Simulation summary

Formula & Symmetry & Theory & ε′(633 nm) & Imaginary part of the dielectric function at 633 nm \\
\hline
Ta2Rh3Pt3 & Pmmm & r²SCAN & 26 & 34 \\
Al1 Sc1 Zn1 & P6₃/mmc, hexagonal & r²SCAN & -0.94 & 13 \\
Bi1 Hf2 Pt9 & P4/mmm, tetragonal & r²SCAN & 16 & 34 \\
ZrVAs & I4/mmm & r²SCAN & 3.9 & 25 \\
Ba4 Pt3 & I-43d, cubic & r²SCAN & 1.5 & 4.9 \\
Al6 Mg2 Y1 & P6/mmm, hexagonal & r²SCAN & -13 & 35 \\
Mg4 Sn1 Zn3 & P4/mmm, tetragonal & r²SCAN & -23 & 21 \\
N3 Si1 Y4 & P6₃/mmc, hexagonal & r²SCAN & -1.6 & 6.9 \\
Al2 Sn1 Zn2 & I4/mmm, tetragonal & r²SCAN & -38 & 39 \\
F2 O2 Pd1 Ra1 Sr1 & I4mm, tetragonal & r²SCAN & 3.3 & 1.0 \\
Bi1 Sc1 Zr2 & Cmcm, orthorhombic & r²SCAN & 4.0 & 16 \\
dititanium oxide (Ti₂O) & Pnnm, orthorhombic & r²SCAN & 8.0 & 22 \\
Bi4 Cu2 La1 Y1 & P4mm, tetragonal & r2SCAN+rVV10 & 5.7 & 20 \\
Ni1 Zn2 Zr1 & Cmcm, orthorhombic & r²SCAN & -0.72 & 23 \\
Ag2 Y1 & I4/mmm, tetragonal & r²SCAN & 3.2 & 18 \\
Al3 Ir1 Zr2 & R-3m, rhombohedral & r²SCAN & -5.0 & 25 \\